Calculated properties

Crystal, Symmetry, Case, Theory, V/N [A^3/atom]
LaLuSc2Se6, P3m1, "ε_[1-100] = -1.5%, uniaxial", GGA-PBEsol, 24.7
Be2Zn2STe3, Pmm2, under 1.5 GPa, GGA-PBEsol, 22.1
SrCo2Al9, P6/mmm, -, BEEF-vdW, 17.6
KInI3, R3, -, WC, 42.9